Calculated properties

compound & case & method & remark & energy of reaction between isolated reactants and isolated products [eV] & energy of the adsorbed products relative to the separated reactants, before desorption [eV] & desorption energy of the gaseous product [eV] \\
\hline
H-covered Ge(001)-2×1 & reaction H(g) + H* → H2(g) (abstraction by a radical) at a surface Sn atom next to Ge, 2.56 nm² cell & RPBE//r2SCAN+rVV10 & not checked against measurements & -1.96 & -1.96 & 0.00 \\